crystal & system & method & remark & result \\
\hline
wet-etch step in which HF in water breaks the Ge-Si bond of the SiGe cluster model GeH2(SiH3)-SiH3 & no further explicit waters, etchant at 1 mol/L, direct path with no adduct & r²SCAN-D4/SMD//B3LYP-D4 & this method missed its lab check & ΔGRC relative to isolated reactants (T = 25 °C) 21.4 kJ/mol; free energy of activation (ΔG‡) measured from the separate reactants for Ge-Si bond rupture accompanied by Ge-F bond formation and hydrogen transfer at 25 °C 185.2 kJ/mol; Gibbs free energy of the product complex relative to the separated reactants at 25 °C -4.7 kJ/mol \\
the aqueous cleavage of the W-O bond of WO2(OH)-OWO2OH (a cluster model of WO3) by HF2⁻ & 1 further explicit water, etchant at 1 mol/L, a path on which the metal first binds the new group & ωB97M-V/C-PCM//B3LYP-D4 & this method missed its lab check; includes the metal's uptake of water; the metal may hold too few waters; with so few waters the separated reactants lie too high, so the etchant seems too reactive; forms with a further bridge, which can be much lower, were left out & ΔGRC relative to isolated reactants (T = 25 °C) -39.5 kJ/mol; ΔG of the first intermediate (bond unbroken, new non-aqua ligand on the metal) vs. separated reactants at 25 °C -90.5 kJ/mol; ΔG‡ of TS2 (W–F bond making with H transfer, 25 °C) measured from the separated reactants -67.5 kJ/mol; Gibbs free energy of the second intermediate (bond intact, new non-water ligand on the metal) relative to the separated reactants at 25 °C -124.1 kJ/mol; Gibbs free energy of TS3 (W-O bond cleavage) relative to the separated reactants at 25 °C -80.0 kJ/mol; Gibbs free energy of the product complex relative to the separated reactants at 25 °C -105.5 kJ/mol \\
the aqueous cleavage of the Si-O bond of Si(OH)2F-OSi(OH)3 (a cluster model of SiO2) by HF2⁻ & 2 further explicit waters, etchant at 1 mol/L, associative path & PBE0-D3(BJ)/SMD//B3LYP-D4 & this method missed its lab check & ΔGRC relative to isolated reactants (T = 25 °C) -18.7 kJ/mol; relative Gibbs energy of TS1 (Si-F formation, 25 °C, separated reactants taken as zero) 16.6 kJ/mol; relative Gibbs energy of the intermediate adduct (25 °C, separated reactants taken as zero) 1.4 kJ/mol; free energy of the second transition state (Si–O bond breaking and hydrogen transfer) with respect to the isolated reactants at 25 °C 29.4 kJ/mol; Gibbs free energy of the product complex relative to the separated reactants at 25 °C -13.4 kJ/mol \\
Si–Si hydrolysis of SiHF2-SiH3 (silicon cluster model, aqueous, NH3-assisted) & 3 further explicit waters, etchant at 1 mol/L, associative path & PBE0-D3(BJ)/SMD//B3LYP-D4 & this method missed its lab check & ΔGRC relative to isolated reactants (T = 25 °C) 27.2 kJ/mol; relative Gibbs free energy of TS1 (Si-O bond forming and 2 H transfers, 25 °C, separated reactants set to zero) 21.4 kJ/mol; relative free energy ΔG of the adduct IM1 at 25 °C (separated reactants taken as zero) -22.3 kJ/mol; Gibbs free energy of TS2 (Si–Si bond cleavage) relative to the separated reactants at 25 °C 30.5 kJ/mol; G_rel of intermediate 2 after bond scission and attachment of a new group to the center (25 °C, reference: separated reactants) 15.2 kJ/mol; relative free energy of TS3 (2 H transfers, 25 °C, isolated reactants = 0) 20.0 kJ/mol \\
aqueous cleavage of the Ge-O bond of Ge(GeH3)2(OH)-OGeH3 (a cluster model of germanium's native oxide) by HF with H3O⁺ & 3 further explicit waters, etchant at 1 mol/L, its parts already together, direct path with no adduct & ωB97M-V/SMD//B3LYP-D4 & this method missed its lab check & ΔGRC relative to isolated reactants (T = 25 °C) 6.0 kJ/mol; Gibbs energy at 25 °C of the activated complex (formation of Ge–F, rupture of Ge–O, 3 hydrogen transfers) taking the separated reactants as zero 14.3 kJ/mol; Gibbs free energy of the product complex relative to the separated reactants at 25 °C -10.0 kJ/mol \\
oxalic-acid wet-etch step cleaving the Ga-O bond of Ga(OH)2(H2O)-OGa(OH)2(H2O), a cluster representing Ga2O3, in water & 3 further explicit waters, etchant at 1 mol/L, a path on which the metal first binds the new group & LC-ωPBE-D3(BJ)/SMD//B3LYP-D4 & this method missed its lab check; includes the metal's uptake of water; the metal may hold too few waters; forms with a further bridge, which can be much lower, were left out & ΔGRC relative to isolated reactants (T = 25 °C) -13.1 kJ/mol; relative Gibbs energy of TS1 (Ga-O formation, 25 °C, separated reactants taken as zero) -4.6 kJ/mol; ΔG of the first intermediate (bond unbroken, new non-aqua ligand on the metal) vs. separated reactants at 25 °C -34.8 kJ/mol; Gibbs free energy of the product complex relative to the separated reactants at 25 °C -63.5 kJ/mol \\
Si-Si bond cleavage in Si(SiH3)(OH)2-SiH3 (a cluster model of silicon) by OH⁻ in aqueous solution & 1 further explicit water, etchant at 1 mol/L, associative path & LC-ωPBE-D3(BJ)/SMD//B3LYP-D4 & this method missed its lab check; with so few waters the separated reactants lie too high, so the etchant seems too reactive & ΔGRC relative to isolated reactants (T = 25 °C) -23.2 kJ/mol; relative Gibbs free energy of TS1 (Si-O bond forming and 2 H transfers, 25 °C, separated reactants set to zero) 18.7 kJ/mol; relative free energy ΔG of the adduct IM1 at 25 °C (separated reactants taken as zero) -11.7 kJ/mol; Gibbs free energy of TS2 (Si–Si bond cleavage) relative to the separated reactants at 25 °C 1.6 kJ/mol; G_rel of intermediate 2 after bond scission and attachment of a new group to the center (25 °C, reference: separated reactants) -30.1 kJ/mol; Gibbs free energy change at 25 °C from the isolated reactants to the third transition state (transfer of hydrogen) -23.2 kJ/mol \\
Si(CH2OH)(OH)2-OSiH3 + HF + H3O⁺ Si-O bond-cleavage step in water, on a cluster model of a low-κ film or silane monolayer & 3 further explicit waters, etchant at 1 mol/L, its parts already together, associative path & PBE0-D3(BJ)/SMD//B3LYP-D4 & this method missed its lab check & ΔGRC relative to isolated reactants (T = 25 °C) 7.8 kJ/mol; Gibbs energy of activation for TS1 measured from the separated reactants (Si-F formation and H transfer, 25 °C) 46.8 kJ/mol; relative free energy ΔG of the adduct IM1 at 25 °C (separated reactants taken as zero) 41.9 kJ/mol; relative free energy at 25 °C of the adduct formed as the second intermediate, with the sum of the isolated reactants set to zero 28.7 kJ/mol; Gibbs free energy of the product complex relative to the separated reactants at 25 °C 5.7 kJ/mol \\